Simulation summary

Sc₂WO₆ in P4₂/mnm, #136; r2SCAN; lattice thermal conductivity κa at 300 K from r2SCAN BTE calculations 10.43 W m-1 K-1; κ_lat,b (300 K, BTE, r2SCAN) 10.43 W m-1 K-1; κL along c at 300 K (r2SCAN-BTE) 9.58 W m-1 K-1; mean free path above which phonons carry half of the heat at 300 K (Boltzmann transport, r²SCAN) 51.5 nm; isotopically pure average lattice thermal conductivity at 300 K (r2SCAN, BTE) 10.19 W m-1 K-1; four-phonon contribution to the total scattering rate of heat-carrying phonons at 300 K (BTE, r2SCAN) 7.1 %